{"compound": "ordered Hg0.25Cd0.75Se", "space_group": "P-43m", "method": "r2SCAN+rVV10", "electric field gradient (EFG) Vzz at mercury nuclei [×10²¹ V/m²]": 0.00, "electric field gradient (EFG) Vzz at cadmium nuclei [×10²¹ V/m²]": -0.40, "cadmium electric field gradient (EFG) asymmetry parameter": 0.00, "electric field gradient (EFG) Vzz at selenium nuclei [×10²¹ V/m²]": 5.46, "selenium electric field gradient (EFG) asymmetry parameter": 0.00}
{"compound": "La3Mg2Ga4", "space_group": "C2/m", "method": "r2SCAN meta-GGA", "electric field gradient (EFG) Vzz at magnesium nuclei [×10²¹ V/m²]": -1.00, "magnesium electric field gradient (EFG) asymmetry parameter": 0.87, "magnitude of the Mg quadrupole coupling constant [MHz]": 4.80, "highest Mg NQR frequency [MHz]": 1.30}
{"compound": "BaGaIr", "space_group": "P63/mmc", "method": "r2SCAN meta-GGA", "electric field gradient (EFG) Vzz at barium nuclei [×10²¹ V/m²]": -16.1, "barium electric field gradient (EFG) asymmetry parameter": 0.00, "magnitude of the Ba quadrupole coupling constant [MHz]": 92.0, "highest Ba NQR frequency [MHz]": 46.0, "electric field gradient (EFG) Vzz at gallium nuclei [×10²¹ V/m²]": 12.6, "gallium electric field gradient (EFG) asymmetry parameter": 0.00}
{"compound": "FeHfZr", "space_group": "C2/m", "method": "r2SCAN meta-GGA", "electric field gradient (EFG) Vzz at hafnium nuclei [×10²¹ V/m²]": 2.83, "hafnium electric field gradient (EFG) asymmetry parameter": 0.47, "magnitude of the Hf quadrupole coupling constant [MHz]": 230, "highest Hf NQR frequency [MHz]": 48.2, "electric field gradient (EFG) Vzz at zirconium nuclei [×10²¹ V/m²]": 3.89, "zirconium electric field gradient (EFG) asymmetry parameter": 0.26}
{"compound": "CeCsMnO3", "space_group": "Cmcm", "method": "r2SCAN+U", "electric field gradient (EFG) Vzz at cesium nuclei [×10²¹ V/m²]": 7.56, "cesium electric field gradient (EFG) asymmetry parameter": 0.17, "magnitude of the Cs quadrupole coupling constant [MHz]": 0.627, "highest Cs NQR frequency [MHz]": 0.134, "electric field gradient (EFG) Vzz at manganese nuclei [×10²¹ V/m²]": -8.70, "manganese electric field gradient (EFG) asymmetry parameter": 0.74}
{"compound": "HfS8Sc3Tl3", "space_group": "R-3m", "method": "r2SCAN meta-GGA", "electric field gradient (EFG) Vzz at hafnium nuclei [×10²¹ V/m²]": 1.32, "hafnium electric field gradient (EFG) asymmetry parameter": 0.00, "magnitude of the Hf quadrupole coupling constant [MHz]": 107, "highest Hf NQR frequency [MHz]": 23.0}
{"compound": "Co2Mn5O21Sr9", "space_group": "C2/c", "method": "r2SCAN+U", "electric field gradient (EFG) Vzz at cobalt nuclei [×10²¹ V/m²]": -5.00, "cobalt electric field gradient (EFG) asymmetry parameter": 0.67, "magnitude of the Co quadrupole coupling constant [MHz]": 50.8, "highest Co NQR frequency [MHz]": 10.4}
{"compound": "CNGS (Ca3Ga3NbO14Si2)", "method": "r2SCAN meta-GGA", "electric field gradient (EFG) Vzz at calcium nuclei [×10²¹ V/m²]": -1.87, "calcium electric field gradient (EFG) asymmetry parameter": 0.57, "magnitude of the Ca quadrupole coupling constant [MHz]": 1.85, "highest Ca NQR frequency [MHz]": 0.382, "electric field gradient (EFG) Vzz at gallium nuclei [×10²¹ V/m²]": -4.91, "gallium electric field gradient (EFG) asymmetry parameter": 0.10}
{"compound": "Cr4CuNiSe8", "space_group": "F-43m", "method": "r2SCAN meta-GGA", "electric field gradient (EFG) Vzz at copper nuclei [×10²¹ V/m²]": 0.00, "electric field gradient (EFG) Vzz at nickel nuclei [×10²¹ V/m²]": 0.00, "electric field gradient (EFG) Vzz at chromium nuclei [×10²¹ V/m²]": -0.28, "chromium electric field gradient (EFG) asymmetry parameter": 0.00, "magnitude of the Cr quadrupole coupling constant [MHz]": 1.02, "highest Cr NQR frequency [MHz]": 0.512}
{"compound": "IrMo2Ti8", "space_group": "C2/m", "method": "r2SCAN meta-GGA", "electric field gradient (EFG) Vzz at molybdenum nuclei [×10²¹ V/m²]": 10.6, "molybdenum electric field gradient (EFG) asymmetry parameter": 0.27, "magnitude of the Mo quadrupole coupling constant [MHz]": 5.64, "highest Mo NQR frequency [MHz]": 1.67}
{"compound": "Ti3VW", "space_group": "P-1", "method": "r2SCAN meta-GGA", "electric field gradient (EFG) Vzz at vanadium nuclei [×10²¹ V/m²]": 2.78, "vanadium electric field gradient (EFG) asymmetry parameter": 0.52, "magnitude of the V quadrupole coupling constant [MHz]": 3.49, "highest V NQR frequency [MHz]": 0.728, "electric field gradient (EFG) Vzz at tungsten nuclei [×10²¹ V/m²]": -15.5, "tungsten electric field gradient (EFG) asymmetry parameter": 0.27}
{"compound": "NaBiMgBr6", "space_group": "P-31c", "method": "r2SCAN+rVV10", "electric field gradient (EFG) Vzz at bromine nuclei [×10²¹ V/m²]": -19.5, "bromine electric field gradient (EFG) asymmetry parameter": 0.83, "magnitude of the Br quadrupole coupling constant [MHz]": 146, "highest Br NQR frequency [MHz]": 80.9}
{"compound": "Rh2In2Ga", "space_group": "Immm", "method": "r2SCAN meta-GGA", "electric field gradient (EFG) Vzz at gallium nuclei [×10²¹ V/m²]": 17.7, "gallium electric field gradient (EFG) asymmetry parameter": 0.56, "magnitude of the Ga quadrupole coupling constant [MHz]": 73.0, "highest Ga NQR frequency [MHz]": 38.4}
{"compound": "F6Ge2Mn", "space_group": "C2/c", "method": "r2SCAN+U", "electric field gradient (EFG) Vzz at manganese nuclei [×10²¹ V/m²]": -2.69, "manganese electric field gradient (EFG) asymmetry parameter": 0.21, "magnitude of the Mn quadrupole coupling constant [MHz]": 21.5, "highest Mn NQR frequency [MHz]": 6.38, "electric field gradient (EFG) Vzz at germanium nuclei [×10²¹ V/m²]": -19.6, "germanium electric field gradient (EFG) asymmetry parameter": 0.56}
{"compound": "LuRbSTe2Zn", "space_group": "Cmcm", "method": "r2SCAN+rVV10", "electric field gradient (EFG) Vzz at rubidium nuclei [×10²¹ V/m²]": 2.82, "rubidium electric field gradient (EFG) asymmetry parameter": 0.44, "magnitude of the Rb quadrupole coupling constant [MHz]": 9.10, "highest Rb NQR frequency [MHz]": 4.69, "electric field gradient (EFG) Vzz at lutetium nuclei [×10²¹ V/m²]": 6.11, "lutetium electric field gradient (EFG) asymmetry parameter": 0.77}
{"compound": "AlPd15Sn4", "space_group": "P4/mmm", "method": "r2SCAN meta-GGA", "electric field gradient (EFG) Vzz at aluminum nuclei [×10²¹ V/m²]": -0.06, "aluminum electric field gradient (EFG) asymmetry parameter": 0.00, "magnitude of the Al quadrupole coupling constant [MHz]": 0.198, "highest Al NQR frequency [MHz]": 0.059}
{"compound": "Cl8Li2PbSn", "space_group": "P-1", "method": "r2SCAN+rVV10", "electric field gradient (EFG) Vzz at lithium nuclei [×10²¹ V/m²]": 0.082, "lithium electric field gradient (EFG) asymmetry parameter": 0.64, "magnitude of the Li quadrupole coupling constant [MHz]": 0.079, "highest Li NQR frequency [MHz]": 0.042, "electric field gradient (EFG) Vzz at lead nuclei [×10²¹ V/m²]": 22.1, "lead electric field gradient (EFG) asymmetry parameter": 0.98}
{"compound": "Ti2CBi", "space_group": "R-3m", "method": "r2SCAN meta-GGA", "electric field gradient (EFG) Vzz at bismuth nuclei [×10²¹ V/m²]": -65.0, "bismuth electric field gradient (EFG) asymmetry parameter": 0.00, "magnitude of the Bi quadrupole coupling constant [MHz]": 663, "highest Bi NQR frequency [MHz]": 111}
{"compound": "ZrNi3Zn2", "space_group": "P-3m1", "method": "r2SCAN meta-GGA", "electric field gradient (EFG) Vzz at zirconium nuclei [×10²¹ V/m²]": -1.04, "zirconium electric field gradient (EFG) asymmetry parameter": 0.00, "magnitude of the Zr quadrupole coupling constant [MHz]": 4.42, "highest Zr NQR frequency [MHz]": 1.33}
{"compound": "NiS4SrU", "space_group": "P21/m", "method": "r2SCAN meta-GGA", "electric field gradient (EFG) Vzz at strontium nuclei [×10²¹ V/m²]": 2.56, "strontium electric field gradient (EFG) asymmetry parameter": 0.83, "magnitude of the Sr quadrupole coupling constant [MHz]": 18.9, "highest Sr NQR frequency [MHz]": 2.96, "electric field gradient (EFG) Vzz at nickel nuclei [×10²¹ V/m²]": -7.42, "nickel electric field gradient (EFG) asymmetry parameter": 0.24}
{"compound": "Br4CdLiTl", "space_group": "P21/m", "method": "r2SCAN+rVV10", "electric field gradient (EFG) Vzz at cadmium nuclei [×10²¹ V/m²]": -10.3, "cadmium electric field gradient (EFG) asymmetry parameter": 0.49}
{"compound": "SrMg2P2", "space_group": "P-3m1", "method": "r2SCAN meta-GGA", "electric field gradient (EFG) Vzz at strontium nuclei [×10²¹ V/m²]": -1.25, "strontium electric field gradient (EFG) asymmetry parameter": 0.00, "magnitude of the Sr quadrupole coupling constant [MHz]": 9.23, "highest Sr NQR frequency [MHz]": 1.54, "electric field gradient (EFG) Vzz at magnesium nuclei [×10²¹ V/m²]": 0.23, "magnesium electric field gradient (EFG) asymmetry parameter": 0.00}
{"compound": "Ta4FeSi3", "space_group": "I4/mcm", "method": "r2SCAN meta-GGA", "electric field gradient (EFG) Vzz at tantalum nuclei [×10²¹ V/m²]": 10.9, "tantalum electric field gradient (EFG) asymmetry parameter": 0.12, "magnitude of the Ta quadrupole coupling constant [MHz]": 832, "highest Ta NQR frequency [MHz]": 178, "electric field gradient (EFG) Vzz at iron nuclei [×10²¹ V/m²]": -4.49, "iron electric field gradient (EFG) asymmetry parameter": 0.00}
{"compound": "CoMnAsO6", "space_group": "C2/c", "method": "r2SCAN+U", "electric field gradient (EFG) Vzz at cobalt nuclei [×10²¹ V/m²]": 18.5, "cobalt electric field gradient (EFG) asymmetry parameter": 0.16, "magnitude of the Co quadrupole coupling constant [MHz]": 187, "highest Co NQR frequency [MHz]": 40.0, "electric field gradient (EFG) Vzz at manganese nuclei [×10²¹ V/m²]": 0.98, "manganese electric field gradient (EFG) asymmetry parameter": 0.53}